Computed values

L12 lanthanum tristannide (space group Pm-3m), no grain boundaries, completely diffuse surface scattering, orientation average by r2SCAN + a Boltzmann size-effect model (remark: not checked against measurements; its bulk resistivity comes from a calculation that missed its lab check; the lattice has imaginary phonons at 295 K in one or more functionals) → electrical resistivity as a 5 nm thin film at 295 K 36.2 μΩ cm, electrical resistivity as a 10 nm thin film at 295 K 31.3 μΩ cm, electrical resistivity as a 20 nm thin film at 295 K 29.0 μΩ cm, electrical resistivity as a 50 nm thin film at 295 K 27.6 μΩ cm
Ta2Si (ditantalum silicide) (space group I4/mcm), (110) single crystal, transport along [001], fully diffuse surface scattering (p = 0) by r2SCAN + a Boltzmann size-effect model (remark: not checked against measurements; its bulk resistivity comes from a calculation that missed its lab check) → electrical resistivity as a 5 nm thin film at 295 K 37.0 μΩ cm, electrical resistivity as a 10 nm thin film at 295 K 32.6 μΩ cm, electrical resistivity as a 20 nm thin film at 295 K 30.2 μΩ cm
GaAu2Mg (space group P63/mmc), no grain boundaries, completely diffuse surface scattering, orientation average by r2SCAN + a Boltzmann size-effect model (remark: not checked against measurements; its bulk resistivity comes from a calculation that missed its lab check) → electrical resistivity as a 5 nm thin film at 295 K 26.7 μΩ cm, electrical resistivity as a 10 nm thin film at 295 K 19.2 μΩ cm, electrical resistivity as a 20 nm thin film at 295 K 15.0 μΩ cm, electrical resistivity as a 50 nm thin film at 295 K 12.4 μΩ cm
Cu5Ca (space group P6/mmm), (0001) single crystal, transport along [11-20], fully diffuse surface scattering (p = 0) by r2SCAN + a Boltzmann size-effect model (remark: not checked against measurements; its bulk resistivity comes from a calculation that missed its lab check) → electrical resistivity as a 5 nm thin film at 295 K 14.6 μΩ cm, electrical resistivity as a 10 nm thin film at 295 K 11.3 μΩ cm, electrical resistivity as a 20 nm thin film at 295 K 9.34 μΩ cm
Co2ZrSi2 (space group I4/mmm), no grain boundaries, completely diffuse surface scattering, orientation average by PBEsol + a Boltzmann size-effect model (remark: not checked against measurements; its bulk resistivity comes from a calculation that missed its lab check) → electrical resistivity as a 5 nm thin film at 295 K 27.2 μΩ cm, electrical resistivity as a 10 nm thin film at 295 K 20.7 μΩ cm, electrical resistivity as a 20 nm thin film at 295 K 17.1 μΩ cm, electrical resistivity as a 50 nm thin film at 295 K 15.0 μΩ cm
half-Heusler BiNiMg (space group F-43m), no grain boundaries, completely diffuse surface scattering, orientation average by r2SCAN + SOC + a Boltzmann size-effect model (remark: not checked against measurements; its bulk resistivity comes from a calculation that missed its lab check) → electrical resistivity as a 5 nm thin film at 295 K 24.2 μΩ cm, electrical resistivity as a 10 nm thin film at 295 K 18.1 μΩ cm, electrical resistivity as a 20 nm thin film at 295 K 14.9 μΩ cm, electrical resistivity as a 50 nm thin film at 295 K 12.9 μΩ cm
ZrSi2-type LuGe2, (011) single crystal, transport along [100], fully diffuse surface scattering (p = 0) by r2SCAN + a Boltzmann size-effect model (remark: not checked against measurements; its bulk resistivity comes from a calculation that missed its lab check) → electrical resistivity as a 5 nm thin film at 295 K 40.1 μΩ cm, electrical resistivity as a 10 nm thin film at 295 K 30.7 μΩ cm, electrical resistivity as a 20 nm thin film at 295 K 26.1 μΩ cm
CaCu5-type SrCu5 (space group P6/mmm), (11-20) top surface, current in that plane and perpendicular to [0001], single crystal with fully diffuse surfaces by r2SCAN + a Boltzmann size-effect model (remark: not checked against measurements; its bulk resistivity comes from a calculation that missed its lab check) → electrical resistivity as a 5 nm thin film at 295 K 31.7 μΩ cm, electrical resistivity as a 10 nm thin film at 295 K 22.7 μΩ cm, electrical resistivity as a 20 nm thin film at 295 K 17.9 μΩ cm